At the DFT (r2SCAN) level, ScHfNi10 (Pmmm) shows a DOS at E_F of 0.71 per eV per atom.

At the DFT (r2SCAN) level, Sc8P4Se3 (C2/m) shows a DOS at E_F of 0.46 per eV per atom.

According to r2SCAN+rVV10, K4U3TiS8 (R-3m) has a DOS at E_F of 0.20 per eV per atom.

At the r2SCAN+rVV10 level, La₄PtSe₂Te (#10) shows a DOS at E_F of 0.63 per eV per atom.

According to r2SCAN+rVV10, AsLaSeY (#160) has a DOS at E_F of 0.36 per eV per atom.

At the DFT (r2SCAN) level, CHf₄NS₂ (#164) shows a DOS at E_F of 0.33 per eV per atom.

According to DFT (r2SCAN), Fe3Ni (I4/mmm) has a DOS at E_F of 0.74 per eV per atom.

At the DFT (r2SCAN) level, Cu₄Ga₂Sr₃ (#12) shows a DOS at E_F of 0.45 per eV per atom.

At the DFT (r2SCAN) level, La₃Mg₂Pd₂Si₄ (#71) shows a DOS at E_F of 0.43 per eV per atom.

At the DFT (r2SCAN) level, BCa₂Rh₆ (#225) shows a DOS at E_F of 0.64 per eV per atom.

At the DFT (r2SCAN) level, Mg2ZrZn (Pmma) shows a DOS at E_F of 0.40 per eV per atom.

At the DFT (r2SCAN) level, CaGa₂Rh₂ (#139) shows a DOS at E_F of 0.25 per eV per atom.